Task: estimate the HSE06 result for defect complex of Al_Ga and H near the interface of amorphous HfO<sub>2</sub> on amorphous InGaZnO<sub>4</sub> (1.0 Å into the a-InGaZnO<sub>4</sub> from interface 1) (remark: one site in one model; not checked against measurements).
Answer: reaction energy for defect passivation using H<sub>2</sub> molecules as source or sink of atoms, Fermi level at the middle of the amorphous InGaZnO<sub>4</sub> band gap (exothermic negative) -2.62 eV